| Formula | Space group | Case | Theory | Remark | Result |
|---|---|---|---|---|---|
| Ag$_{2}$Sb$_{2}$SeS$_{5}$ | #8 | at 1.5 GPa | GGA-PBEsol | - | density of states within about 0.2 eV of the Fermi level 0.481 states/eV per atom |
| Yb$_{2}$PdAuSb$_{2}$ | #115 | - | r²SCAN | doubtful: the average over energy may be far from the value at the Fermi level itself, and can even change the other way | density of states within about 0.2 eV of the Fermi level 6.614 states/eV per atom |
| Li2CdIn | Fm-3m | - | DFT-LDA | - | density of states within about 0.2 eV of the Fermi level 0.263 states/eV per atom; mean Fermi velocity 12.77 10⁵ m/s; shear modulus (Hill average) 30.40 GPa; Young's modulus (Hill average) 75.31 GPa; elastic constant C11 65.29 GPa; elastic constant C12 39.43 GPa |
| NbCoNi$_{2}$Si$_{5}$ | #44 | - | GGA-PBEsol | - | density of states within about 0.2 eV of the Fermi level 0.332 states/eV per atom |
| LaAgIn$_{5}$ | #123 | -1.5% biaxial strain in the (001) plane | HSE | doubtful | density of states within about 0.2 eV of the Fermi level 0.335 states/eV per atom |
| Yb$_{2}$AgAuIn$_{4}$ | #38 | +1.5% uniaxial strain along [010] | DFT-LDA | doubtful | density of states within about 0.2 eV of the Fermi level 0.344 states/eV per atom |
| AgTlRuF$_{6}$ | #216 | - | SOGGA11 | doubtful: the average over energy may be far from the value at the Fermi level itself, and can even change the other way | density of states within about 0.2 eV of the Fermi level 0.864 states/eV per atom |
| CdI2-type ZrTe$_{2}$ | - | +2% uniaxial strain along [11-20] | r²SCAN | - | density of states within about 0.2 eV of the Fermi level 0.210 states/eV per atom; mean Fermi velocity 3.687 10⁵ m/s |